| formula | symmetry | system | method | result |
|---|---|---|---|---|
| (001) tetragonal Nb$_2$Sn surface | I4/mmm | film 13.6 angstroms in thickness | r2SCAN | electronic density of states near the Fermi level (within about 0.2 eV) 0.901 states/eV per atom |
| tetragonal MnFe$_5$CoNi$_5$ | P4mm | - | vdW-DF-C09 | electronic density of states near the Fermi level (within about 0.4 eV) 0.996 states/eV per atom; spin polarization around the Fermi energy -5.82 %; largest single-site spin moment (m$_{max}$) 2.498 μ_B |
| tetragonal Y$_2$Sc$_2$CSb$_2$ | I4/mmm | - | r2SCAN | unit-cell edge length a 4.490 Å; cell parameter along the c axis 15.69 Å |
| orthorhombic V$_3$Ru | Cmcm | substitutional Ta impurity at the vanadium site (site 1 of 2), Ta doping level: 8.33% | HSE06 | electronic density of states near the Fermi level (within about 0.4 eV) 0.480 states/eV per atom |
| 3C-SiC | - | substitutional Pt impurity at the Si site, 1 in every 16 substituted | PBEsol | substitution energy 4.9 eV |
| (100) tetragonal Cs$_2$CaCl$_2$I$_2$ surface | I4/mmm | film 13.5 angstroms in thickness | GAM | conduction band minimum below the vacuum level 1.7 eV |
| rhombohedral ScFe$_3$ | R$\bar{3}$m | - | r2SCAN+rVV10 | electronic density of states near the Fermi level (within about 0.4 eV) 0.733 states/eV per atom; spin polarization around the Fermi energy -48.74 %; largest single-site spin moment (m$_{max}$) 2.614 μ_B |
| cubic PtBiSb | P2$_1$3 | - | LDA | electronic density of states near the Fermi level (within about 0.4 eV) 0.307 states/eV per atom |